Computed values

CoRh3Al4 intermetallic (No. 123) by DFT-r2SCAN (remark: metallic, and in good metals electrons carry most of the heat) => Pugh's ductility index (B/G) 1.73, longitudinal speed of sound 6.87 km s⁻¹, v_t 3.93 km s⁻¹, mean sound velocity v_m 4.36 km s⁻¹, Debye temperature T_D 556 K, minimum lattice contribution to the thermal conductivity 1.5 W m⁻¹ K⁻¹
CSbSnY4 (No. 63) by DFT-r2SCAN => Y 4d orbital occupancy per atom 2.0, Sn 5s orbital occupancy per atom 1.4, E_F-referenced center of mass of the occupied Sn 5s partial DOS -7.70 eV, Sn 5p orbital occupancy per atom 3.3, E_F-referenced center of mass of the occupied Sn 5p partial DOS -2.19 eV, C 2p orbital occupancy per atom 3.3
palladium tin selenide (Pd4SnSe8) (No. 216) by DFT-r2SCAN (remark: metallic, and in good metals electrons carry most of the heat) => Pugh's ductility index (B/G) 4.11, longitudinal speed of sound 3.14 km s⁻¹, v_t 1.34 km s⁻¹, mean sound velocity v_m 1.52 km s⁻¹, Debye temperature T_D 157 K, minimum lattice contribution to the thermal conductivity 0.39 W m⁻¹ K⁻¹
potassium radium arsenide (KRaAs) (No. 62) by r2SCAN+rVV10 => V/N 41.8 Å^3/atom